Computed values

Within r2SCAN on HSE06 geometries, a defect pair of an O self-interstitial and an Y dopant on an Al site in α-alumina (charge -1, spin 1/2, about C1 symmetry, nucleus: Al with 7 O at 1.85 to 2.13 Å, 2.0 Å from the atom with the most spin) (remark: this charge is never the stable one; the isotropic part lacks core polarization) is found to have an isotropic ²⁷Al hyperfine coupling a of -23.9 MHz and an axial ²⁷Al hyperfine coupling b (A∥ = a + 2b) of -0.85 MHz.
Within PBEsol on HSE06 geometries, Mn on Al's site in wurtzite AlN in P63mc (charge 0, spin 2, about C3v symmetry, nucleus: Al with 4 N at 1.89 to 1.90 Å, 4.35 Å from the atom with the most spin, mean of 3 alike) (remark: the isotropic part lacks core polarization) is found to have an isotropic ²⁷Al hyperfine coupling a of 0.04 MHz and an axial ²⁷Al hyperfine coupling b (A∥ = a + 2b) of 0.24 MHz.